DFT results

CCSD(T)//ωB97X-D3(BJ) run on gaseous CNMe, name: methyl isocyanide (remark: not checked against measurements; the ion is at best metastable) finished: anion vertical detachment energy (anion consists of loosely bound fragments) = 4.02 eV
PBE0-D3(BJ)//ωB97X-D3(BJ) run on gaseous ReI, name: rhenium monoiodide (remark: not checked against measurements; probably a little low, as the bonds to iodine come out too short) finished: vertical photodetachment energy of the anion = 1.76 eV
B2GP-PLYP-D3(BJ)//ωB97X-D3(BJ) run on gaseous SnMe3(OCH2CF3), name: trimethyl(2,2,2-trifluoroethoxo)tin (remark: not checked against measurements; the ion is at best metastable) finished: vertical photodetachment energy of the anion = 1.77 eV
r2SCAN-D4//ωB97X-D3(BJ) run on gaseous MnO2, name: manganese dioxide (remark: not checked against measurements; the double hybrid and the other functionals disagree) finished: vertical photodetachment energy of the anion = 2.31 eV
PBE0-D3(BJ)//ωB97X-D3(BJ) run on gaseous PMe2(NCO), name: (isocyanato)dimethylphosphine (remark: not checked against measurements; the ion is at best metastable) finished: anion vertical detachment energy (anion consists of loosely bound fragments) = 3.61 eV
CCSD(T)//ωB97X-D3(BJ) run on gaseous GaMe(OH2), name: aqua(methyl)gallium (remark: not checked against measurements; more diffuse functions might bind the anion more; the ion is at best metastable) finished: anion vertical detachment energy (anion consists of loosely bound fragments) = 0.26 eV
CCSD(T)//ωB97X-D3(BJ) run on gaseous RuO(OH)2, name: dihydroxooxoruthenium (remark: not checked against measurements) finished: vertical photodetachment energy of the anion = 2.26 eV
ωB97M-V//ωB97X-D3(BJ) run on gaseous ZrMe(OMe), name: methoxo(methyl)zirconium (remark: not checked against measurements) finished: vertical photodetachment energy of the anion = 0.72 eV
B2GP-PLYP-D3(BJ)//ωB97X-D3(BJ) run on gaseous InMeF(dmp), name: (3-dimethylaminopropyl)fluoro(methyl)indium (remark: not checked against measurements; the ion is at best metastable) finished: vertical detachment energy of the rearranged negative ion = 0.96 eV
ωB97M-V//ωB97X-D3(BJ) run on gaseous RuOI2, name: diiodooxoruthenium (remark: not checked against measurements; spin-contaminated; probably a little low, as the bonds to iodine come out too short) finished: vertical photodetachment energy of the anion = 3.41 eV
PBE0-D3(BJ)//ωB97X-D3(BJ) run on gaseous ZnHI, name: hydridoiodozinc (remark: not checked against measurements; probably a little low, as the bonds to iodine come out too short) finished: vertical photodetachment energy of the anion = 1.52 eV
ωB97M-V//ωB97X-D3(BJ) run on gaseous CoI, name: cobalt monoiodide (remark: not checked against measurements; includes a large, rough spin-orbit shift; a ground state's spin is unsure; probably a little low, as the bonds to iodine come out too short) finished: vertical photodetachment energy of the anion = 1.47 eV
B2GP-PLYP-D3(BJ)//ωB97X-D3(BJ) run on gaseous Zr(NH2)2, name: diamidozirconium (remark: not checked against measurements; spin-contaminated) finished: vertical photodetachment energy of the anion = 0.52 eV
B2GP-PLYP-D3(BJ)//ωB97X-D3(BJ) run on gaseous HfCl2, name: hafnium dichloride (remark: not checked against measurements) finished: vertical photodetachment energy of the anion = 1.47 eV
CCSD(T)//ωB97X-D3(BJ) run on gaseous P(SH), name: (sulfanyl)phosphorus (remark: not checked against measurements) finished: vertical photodetachment energy of the anion = 1.35 eV
PBE0-D3(BJ)//ωB97X-D3(BJ) run on gaseous BH(NH3), name: amminehydridoboron (remark: not checked against measurements; the ion is at best metastable) finished: anion vertical detachment energy (anion consists of loosely bound fragments) = 0.68 eV
B2GP-PLYP-D3(BJ)//ωB97X-D3(BJ) run on gaseous Ta(O)H(OiPr)2, name: hydridodiisopropoxooxotantalum (remark: not checked against measurements; the ion is at best metastable) finished: vertical photodetachment energy of the anion = 0.69 eV
r2SCAN-D4//ωB97X-D3(BJ) run on gaseous La(CF3)2, name: bis(trifluoromethyl)lanthanum (remark: not checked against measurements) finished: vertical detachment energy of the rearranged negative ion = 1.44 eV
ωB97M-V//ωB97X-D3(BJ) run on gaseous Re(NMe2), name: (dimethylamido)rhenium (remark: not checked against measurements; includes a large, rough spin-orbit shift) finished: vertical photodetachment energy of the anion = 0.68 eV
ωB97M-V//ωB97X-D3(BJ) run on gaseous BCl2(NEtMe), name: dichloro(ethylmethylamino)borane (remark: not checked against measurements; the ion is at best metastable) finished: vertical photodetachment energy of the anion = 0.57 eV